Calculated properties

Ba3Zn3(TeO6)(PO4)2 (P321) | r2SCAN shifted to the HSE06 gap | n∞: 1.74 | high-frequency dielectric constant ε∞: 3.03 | real refractive index (589 nm): 1.76 | optical anisotropy Δn in the long-wavelength limit: 0.008 | birefringence at a wavelength of 589 nm: 0.008 | Abbe number (νd): 56
C14H14N2O (P-1) | r2SCAN+rVV10 shifted to the HSE06 gap | n∞: 1.87 | high-frequency dielectric constant ε∞: 3.50 | real refractive index (589 nm): 1.99 | optical anisotropy Δn in the long-wavelength limit: 0.534 | birefringence at a wavelength of 589 nm: 0.687 | Abbe number (νd): 7.5